(114) La1 O1 P1 Zn1 surface (space group P4/nmm, no. 129)
functional: r²SCAN+rVV10
surface energy: 1.11 J/m2

Co4 Ga3 Ge1 (space group Im-3m, no. 229)
functional: DFT (r2SCAN)
remark: the magnetic order is undecided
largest atomic moment: 0.85 μB
magnetisation: 0.00 T
size of the spin polarisation at Fermi level: 0.00 %
lead of parallel spins over the best other order: -1 meV per magnetic atom